Calculated properties

| Compound | Space group | Case | Theory | Calculated E$_{g}$^dir [eV] | lab value |
|---|---|---|---|---|---|
| ordered BaSe$_{0.25}$Te$_{0.75}$ | No. 47 | at p = 4.5 GPa | HISS+SOC | 2.064 | - |
| Pb5 Se8 Sn3 | No. 166 | - | hybrid DFT (HSE06) | 0.223 | - |
| Ruddlesden–Popper Sr3Ti2O7 | I4/mmm | +2.25% shear strain between [100] and [001] | hybrid DFT (HSE06) | 3.683 | - |
| ordered ZnTe$_{0.5}$Se$_{0.5}$ | No. 8 | under biaxial strain of +0.8% in the (001) plane | DD-RSH-CAM+SOC | 2.329 | unstrained ZnTe0.5Se0.5 (alloy, F-43m): band gap 2.3 eV |